First-principles data

| Crystal | Space group | System | Functional | Remark | Result |
|---|---|---|---|---|---|
| orthorhombic CaIrSn₂ | #63 | r2SCAN-optimized geometry with lattice parameters a < c < b | r2SCAN with spin–orbit coupling + Boltzmann transport with a constant mean free path | the same calculation in r2SCAN missed its lab check | ordinary R_H (B ∥ a, B → 0, 295 K) 0.106 ×10⁻¹⁰ m³/C; initial slope dρ_H/dB of the ordinary Hall resistivity for B ∥ b at 295 K (negative if electron-like) 8.01 ×10⁻¹⁰ m³/C; low-field ordinary Hall coeff. (295 K, B ∥ c, n-type negative) 2.74 ×10⁻¹⁰ m³/C; ordinary Hall coefficient R_0 in the weak-field limit at 295 K, averaged over directions (negative for electron-like carriers) 3.62 ×10⁻¹⁰ m³/C |
| hexagonal NSn₃Zr₅ | #193 | r2SCAN lattice parameters and atomic positions | LAK + Boltzmann transport with a constant mean free path | the same calculation in r2SCAN missed its lab check | ordinary R_H (B ∥ a, B → 0, 295 K) 4.20 ×10⁻¹⁰ m³/C; low-field ordinary Hall coeff. (295 K, B ∥ c, n-type negative) 12.1 ×10⁻¹⁰ m³/C; ordinary Hall coefficient R_0 in the weak-field limit at 295 K, averaged over directions (negative for electron-like carriers) 6.85 ×10⁻¹⁰ m³/C |
| cubic BaRu₄Sb₁₂ | #204 | r2SCAN lattice parameters and atomic positions | r2SCAN + Boltzmann transport with a constant mean free path | this method missed its lab check; the mean Hall coefficient's sign depends on the scattering that is assumed; the bands' parts of the mean Hall coefficient nearly cancel, so unequal scattering could change even its sign | ordinary Hall effect (OHE) coefficient at 295 K (weak field, negative for electrons) 8.03 ×10⁻¹⁰ m³/C |
| hexagonal GeHfOs | #189 | r2SCAN lattice parameters and atomic positions | LAK + Boltzmann transport with a constant relaxation time | the same calculation in r2SCAN missed its lab check on Hall coefficients for a constant mean free path; a component's sign depends on the scattering that is assumed; so anisotropic that a polycrystal's value can lie far from the mean | ordinary R_H (B ∥ a, B → 0, 295 K) 0.797 ×10⁻¹⁰ m³/C; low-field ordinary Hall coeff. (295 K, B ∥ c, n-type negative) -19.6 ×10⁻¹⁰ m³/C; ordinary Hall coefficient R_0 in the weak-field limit at 295 K, averaged over directions (negative for electron-like carriers) -5.99 ×10⁻¹⁰ m³/C |
| Heusler InMgNi₂ | #225 | r2SCAN lattice parameters and atomic positions | r2SCAN + Boltzmann transport with a constant relaxation time | this method missed its lab check on Hall coefficients for a constant mean free path; the mean Hall coefficient's sign depends on the scattering that is assumed | ordinary Hall effect (OHE) coefficient at 295 K (weak field, negative for electrons) 0.101 ×10⁻¹⁰ m³/C |
| L12 Pt₃Ti | #221 | - | RPBE + Boltzmann transport with electron-phonon scattering | the same calculation in r2SCAN missed its lab check on Hall coefficients for a constant mean free path | ordinary Hall effect (OHE) coefficient at 295 K (weak field, negative for electrons) 30.5 ×10⁻¹⁰ m³/C; phonon-limited Hall mobility μ_H at 295 K 210 cm² V⁻¹ s⁻¹ |
| hexagonal MoNiP₂ | #194 | r2SCAN lattice parameters and atomic positions | r2SCAN + Boltzmann transport with a constant mean free path | this method missed its lab check; the mean Hall coefficient's sign depends on the scattering that is assumed; the bands' parts of the mean Hall coefficient nearly cancel, so unequal scattering could change even its sign | ordinary R_H (B ∥ a, B → 0, 295 K) 2.23 ×10⁻¹⁰ m³/C; low-field ordinary Hall coeff. (295 K, B ∥ c, n-type negative) -9.69 ×10⁻¹⁰ m³/C; ordinary Hall coefficient R_0 in the weak-field limit at 295 K, averaged over directions (negative for electron-like carriers) -1.74 ×10⁻¹⁰ m³/C |
| orthorhombic Al₄LuNi | #63 | r2SCAN-optimized geometry with lattice parameters a < c < b | r2SCAN + Boltzmann transport with a constant mean free path | this method missed its lab check; so anisotropic that a polycrystal's value can lie far from the mean | ordinary R_H (B ∥ a, B → 0, 295 K) 3.01 ×10⁻¹⁰ m³/C; initial slope dρ_H/dB of the ordinary Hall resistivity for B ∥ b at 295 K (negative if electron-like) 1.81 ×10⁻¹⁰ m³/C; low-field ordinary Hall coeff. (295 K, B ∥ c, n-type negative) 1.71 ×10⁻¹⁰ m³/C; ordinary Hall coefficient R_0 in the weak-field limit at 295 K, averaged over directions (negative for electron-like carriers) 2.17 ×10⁻¹⁰ m³/C |
| B11 TiAu | P4/nmm | r2SCAN structure | HSE06 + Boltzmann transport with a constant relaxation time | the same calculation in r2SCAN missed its lab check on Hall coefficients for a constant mean free path; so anisotropic that a polycrystal's value can lie far from the mean | ordinary R_H (B ∥ a, B → 0, 295 K) 0.357 ×10⁻¹⁰ m³/C; low-field ordinary Hall coeff. (295 K, B ∥ c, n-type negative) 1.64 ×10⁻¹⁰ m³/C; ordinary Hall coefficient R_0 in the weak-field limit at 295 K, averaged over directions (negative for electron-like carriers) 0.785 ×10⁻¹⁰ m³/C |
| tetragonal Hg₂In₂Sr | #139 | r2SCAN lattice parameters and atomic positions | r2SCAN + Boltzmann transport with a constant relaxation time | this method missed its lab check on Hall coefficients for a constant mean free path; a component's sign depends on the scattering that is assumed | ordinary R_H (B ∥ a, B → 0, 295 K) 2.69 ×10⁻¹⁰ m³/C; low-field ordinary Hall coeff. (295 K, B ∥ c, n-type negative) -0.869 ×10⁻¹⁰ m³/C; ordinary Hall coefficient R_0 in the weak-field limit at 295 K, averaged over directions (negative for electron-like carriers) 1.51 ×10⁻¹⁰ m³/C |
| Ir2P | Fm-3m | - | PBEsol + Boltzmann transport with electron-phonon scattering | the same calculation in r2SCAN missed its lab check on Hall coefficients for a constant mean free path; the lattice has imaginary phonons at 295 K in one or more functionals | ordinary Hall effect (OHE) coefficient at 295 K (weak field, negative for electrons) 1.93 ×10⁻¹⁰ m³/C; phonon-limited Hall mobility μ_H at 295 K 46 cm² V⁻¹ s⁻¹ |
| YIrGe | Pnma | r2SCAN structure, axes b < a < c | r2SCAN + Boltzmann transport with a constant mean free path | this method missed its lab check; the mean Hall coefficient's sign depends on the scattering that is assumed; the bands' parts of the mean Hall coefficient nearly cancel, so unequal scattering could change even its sign | ordinary R_H (B ∥ a, B → 0, 295 K) 4.89 ×10⁻¹⁰ m³/C; initial slope dρ_H/dB of the ordinary Hall resistivity for B ∥ b at 295 K (negative if electron-like) 1.96 ×10⁻¹⁰ m³/C; low-field ordinary Hall coeff. (295 K, B ∥ c, n-type negative) -8.87 ×10⁻¹⁰ m³/C; ordinary Hall coefficient R_0 in the weak-field limit at 295 K, averaged over directions (negative for electron-like carriers) -0.675 ×10⁻¹⁰ m³/C |
| orthorhombic Pt₂Ta | #63 | r2SCAN-optimized geometry, lattice parameters a > b > c | LAK + Boltzmann transport with a constant mean free path | the same calculation in r2SCAN missed its lab check | ordinary R_H (B ∥ a, B → 0, 295 K) 2.56 ×10⁻¹⁰ m³/C; initial slope dρ_H/dB of the ordinary Hall resistivity for B ∥ b at 295 K (negative if electron-like) 0.164 ×10⁻¹⁰ m³/C; low-field ordinary Hall coeff. (295 K, B ∥ c, n-type negative) 0.962 ×10⁻¹⁰ m³/C; ordinary Hall coefficient R_0 in the weak-field limit at 295 K, averaged over directions (negative for electron-like carriers) 1.23 ×10⁻¹⁰ m³/C |
| Pd2As | P-62m | r2SCAN structure | r2SCAN with spin–orbit coupling + Boltzmann transport with a constant relaxation time | the same calculation in r2SCAN missed its lab check on Hall coefficients for a constant mean free path | ordinary R_H (B ∥ a, B → 0, 295 K) 0.672 ×10⁻¹⁰ m³/C; low-field ordinary Hall coeff. (295 K, B ∥ c, n-type negative) 0.788 ×10⁻¹⁰ m³/C; ordinary Hall coefficient R_0 in the weak-field limit at 295 K, averaged over directions (negative for electron-like carriers) 0.711 ×10⁻¹⁰ m³/C |
| tetragonal AgTi₂ | #139 | r2SCAN lattice parameters and atomic positions | HSE06 + Boltzmann transport with a constant relaxation time | the same calculation in r2SCAN missed its lab check on Hall coefficients for a constant mean free path | ordinary R_H (B ∥ a, B → 0, 295 K) 2.39 ×10⁻¹⁰ m³/C; low-field ordinary Hall coeff. (295 K, B ∥ c, n-type negative) 2.02 ×10⁻¹⁰ m³/C; ordinary Hall coefficient R_0 in the weak-field limit at 295 K, averaged over directions (negative for electron-like carriers) 2.27 ×10⁻¹⁰ m³/C |
| beta1-NiZn | #123 | - | r2SCAN + Boltzmann transport with electron-phonon scattering | this method missed its lab check on Hall coefficients for a constant mean free path; so anisotropic that a polycrystal's value can lie far from the mean | ordinary R_H (B ∥ a, B → 0, 295 K) -0.345 ×10⁻¹⁰ m³/C; low-field ordinary Hall coeff. (295 K, B ∥ c, n-type negative) 1.20 ×10⁻¹⁰ m³/C; ordinary Hall coefficient R_0 in the weak-field limit at 295 K, averaged over directions (negative for electron-like carriers) 0.170 ×10⁻¹⁰ m³/C; phonon-limited μ_H at 295 K (from directional averages) 4.6 cm² V⁻¹ s⁻¹ |
| tetragonal AgLi | #141 | r2SCAN lattice parameters and atomic positions | LAK + Boltzmann transport with a constant mean free path | the same calculation in r2SCAN missed its lab check; the lattice has imaginary phonons at 295 K in one or more functionals; the mean Hall coefficient's sign depends on the scattering that is assumed | ordinary R_H (B ∥ a, B → 0, 295 K) -1.16 ×10⁻¹⁰ m³/C; low-field ordinary Hall coeff. (295 K, B ∥ c, n-type negative) -1.15 ×10⁻¹⁰ m³/C; ordinary Hall coefficient R_0 in the weak-field limit at 295 K, averaged over directions (negative for electron-like carriers) -1.15 ×10⁻¹⁰ m³/C |
| AlB2-type B₂Lu | - | r2SCAN lattice parameters and atomic positions | r2SCAN with spin–orbit coupling + Boltzmann transport with a constant relaxation time | the same calculation in r2SCAN missed its lab check on Hall coefficients for a constant mean free path | ordinary R_H (B ∥ a, B → 0, 295 K) 0.821 ×10⁻¹⁰ m³/C; low-field ordinary Hall coeff. (295 K, B ∥ c, n-type negative) 0.009 ×10⁻¹⁰ m³/C; ordinary Hall coefficient R_0 in the weak-field limit at 295 K, averaged over directions (negative for electron-like carriers) 0.551 ×10⁻¹⁰ m³/C |
| tetragonal B₂C₂Y | #127 | r2SCAN lattice parameters and atomic positions | r2SCAN with spin–orbit coupling + Boltzmann transport with a constant mean free path | the same calculation in r2SCAN missed its lab check | ordinary R_H (B ∥ a, B → 0, 295 K) -3.23 ×10⁻¹⁰ m³/C; low-field ordinary Hall coeff. (295 K, B ∥ c, n-type negative) -1.81 ×10⁻¹⁰ m³/C; ordinary Hall coefficient R_0 in the weak-field limit at 295 K, averaged over directions (negative for electron-like carriers) -2.76 ×10⁻¹⁰ m³/C |
| LaAuGe | P63mc | r2SCAN structure | HSE06 + Boltzmann transport with a constant mean free path | the same calculation in r2SCAN missed its lab check; the mean Hall coefficient's sign depends on the scattering that is assumed; so anisotropic that a polycrystal's value can lie far from the mean | ordinary R_H (B ∥ a, B → 0, 295 K) -11.3 ×10⁻¹⁰ m³/C; low-field ordinary Hall coeff. (295 K, B ∥ c, n-type negative) -8.89 ×10⁻¹⁰ m³/C; ordinary Hall coefficient R_0 in the weak-field limit at 295 K, averaged over directions (negative for electron-like carriers) -10.5 ×10⁻¹⁰ m³/C |
| B2 AlPd | #221 | r2SCAN lattice parameters and atomic positions | LAK + Boltzmann transport with a constant mean free path | the same calculation in r2SCAN missed its lab check | ordinary Hall effect (OHE) coefficient at 295 K (weak field, negative for electrons) 0.672 ×10⁻¹⁰ m³/C |
| rhombohedral GeP₃ | #166 | r2SCAN lattice parameters and atomic positions | LAK + Boltzmann transport with a constant relaxation time | the same calculation in r2SCAN missed its lab check on Hall coefficients for a constant mean free path | ordinary R_H (B ∥ a, B → 0, 295 K) -5.65 ×10⁻¹⁰ m³/C; low-field ordinary Hall coeff. (295 K, B ∥ c, n-type negative) -4.77 ×10⁻¹⁰ m³/C; ordinary Hall coefficient R_0 in the weak-field limit at 295 K, averaged over directions (negative for electron-like carriers) -5.36 ×10⁻¹⁰ m³/C |
| mitrofanovite Pt3Te4 | R-3m | r2SCAN structure | LAK + Boltzmann transport with a constant mean free path | the same calculation in r2SCAN missed its lab check; without dispersion, so weakly bound layers or chains may lie too far apart; so anisotropic that a polycrystal's value can lie far from the mean | ordinary R_H (B ∥ a, B → 0, 295 K) 4.55 ×10⁻¹⁰ m³/C; low-field ordinary Hall coeff. (295 K, B ∥ c, n-type negative) 4.96 ×10⁻¹⁰ m³/C; ordinary Hall coefficient R_0 in the weak-field limit at 295 K, averaged over directions (negative for electron-like carriers) 4.69 ×10⁻¹⁰ m³/C |
| tetragonal Au₂Lu | #139 | r2SCAN lattice parameters and atomic positions | PBEsol + Boltzmann transport with a constant mean free path | the same calculation in r2SCAN missed its lab check | ordinary R_H (B ∥ a, B → 0, 295 K) -2.32 ×10⁻¹⁰ m³/C; low-field ordinary Hall coeff. (295 K, B ∥ c, n-type negative) 3.21 ×10⁻¹⁰ m³/C; ordinary Hall coefficient R_0 in the weak-field limit at 295 K, averaged over directions (negative for electron-like carriers) -0.477 ×10⁻¹⁰ m³/C |
| tetragonal PSn | #107 | r2SCAN lattice parameters and atomic positions | LAK + Boltzmann transport with a constant mean free path | the same calculation in r2SCAN missed its lab check; so anisotropic that a polycrystal's value can lie far from the mean | ordinary R_H (B ∥ a, B → 0, 295 K) -2.85 ×10⁻¹⁰ m³/C; low-field ordinary Hall coeff. (295 K, B ∥ c, n-type negative) -2.85 ×10⁻¹⁰ m³/C; ordinary Hall coefficient R_0 in the weak-field limit at 295 K, averaged over directions (negative for electron-like carriers) -2.85 ×10⁻¹⁰ m³/C |
| orthorhombic LuPd₂Si | #62 | r2SCAN-optimized geometry, lattice parameters a > b > c | LAK + Boltzmann transport with a constant mean free path | the same calculation in r2SCAN missed its lab check; so anisotropic that a polycrystal's value can lie far from the mean | ordinary R_H (B ∥ a, B → 0, 295 K) -3.65 ×10⁻¹⁰ m³/C; initial slope dρ_H/dB of the ordinary Hall resistivity for B ∥ b at 295 K (negative if electron-like) -1.83 ×10⁻¹⁰ m³/C; low-field ordinary Hall coeff. (295 K, B ∥ c, n-type negative) -5.66 ×10⁻¹⁰ m³/C; ordinary Hall coefficient R_0 in the weak-field limit at 295 K, averaged over directions (negative for electron-like carriers) -3.71 ×10⁻¹⁰ m³/C |
| orthorhombic LaNi | #63 | r2SCAN-optimized geometry with lattice parameters a < c < b | r2SCAN + Boltzmann transport with a constant relaxation time | this method missed its lab check on Hall coefficients for a constant mean free path; so anisotropic that a polycrystal's value can lie far from the mean | ordinary R_H (B ∥ a, B → 0, 295 K) -2.10 ×10⁻¹⁰ m³/C; initial slope dρ_H/dB of the ordinary Hall resistivity for B ∥ b at 295 K (negative if electron-like) 0.008 ×10⁻¹⁰ m³/C; low-field ordinary Hall coeff. (295 K, B ∥ c, n-type negative) -0.939 ×10⁻¹⁰ m³/C; ordinary Hall coefficient R_0 in the weak-field limit at 295 K, averaged over directions (negative for electron-like carriers) -1.01 ×10⁻¹⁰ m³/C |
| Pd5InSe | P4/mmm | r2SCAN structure | HSE06 + Boltzmann transport with a constant relaxation time | the same calculation in r2SCAN missed its lab check on Hall coefficients for a constant mean free path | ordinary R_H (B ∥ a, B → 0, 295 K) -4.81 ×10⁻¹⁰ m³/C; low-field ordinary Hall coeff. (295 K, B ∥ c, n-type negative) -0.833 ×10⁻¹⁰ m³/C; ordinary Hall coefficient R_0 in the weak-field limit at 295 K, averaged over directions (negative for electron-like carriers) -3.48 ×10⁻¹⁰ m³/C |
| CHf₂Sn MAX phase | - | r2SCAN lattice parameters and atomic positions | PBEsol + Boltzmann transport with a constant relaxation time | the same calculation in r2SCAN missed its lab check on Hall coefficients for a constant mean free path | ordinary R_H (B ∥ a, B → 0, 295 K) -3.07 ×10⁻¹⁰ m³/C; low-field ordinary Hall coeff. (295 K, B ∥ c, n-type negative) -0.984 ×10⁻¹⁰ m³/C; ordinary Hall coefficient R_0 in the weak-field limit at 295 K, averaged over directions (negative for electron-like carriers) -2.37 ×10⁻¹⁰ m³/C |
| YRuGa3 | Pm-3m | r2SCAN structure | r2SCAN + Boltzmann transport with a constant relaxation time | this method missed its lab check on Hall coefficients for a constant mean free path; the mean Hall coefficient's sign depends on the scattering that is assumed | ordinary Hall effect (OHE) coefficient at 295 K (weak field, negative for electrons) -1.30 ×10⁻¹⁰ m³/C |
| hcp Cs | - | - | PBEsol + Boltzmann transport with electron-phonon scattering | the same calculation in r2SCAN missed its lab check on Hall coefficients for a constant mean free path | ordinary R_H (B ∥ a, B → 0, 295 K) -6.38 ×10⁻¹⁰ m³/C; low-field ordinary Hall coeff. (295 K, B ∥ c, n-type negative) -3.84 ×10⁻¹⁰ m³/C; ordinary Hall coefficient R_0 in the weak-field limit at 295 K, averaged over directions (negative for electron-like carriers) -5.54 ×10⁻¹⁰ m³/C; phonon-limited μ_H at 295 K (from directional averages) 21 cm² V⁻¹ s⁻¹ |
| LiPd | P-6m2 | r2SCAN structure | r2SCAN with spin–orbit coupling + Boltzmann transport with a constant relaxation time | the same calculation in r2SCAN missed its lab check on Hall coefficients for a constant mean free path; so anisotropic that a polycrystal's value can lie far from the mean | ordinary R_H (B ∥ a, B → 0, 295 K) -1.31 ×10⁻¹⁰ m³/C; low-field ordinary Hall coeff. (295 K, B ∥ c, n-type negative) -1.70 ×10⁻¹⁰ m³/C; ordinary Hall coefficient R_0 in the weak-field limit at 295 K, averaged over directions (negative for electron-like carriers) -1.44 ×10⁻¹⁰ m³/C |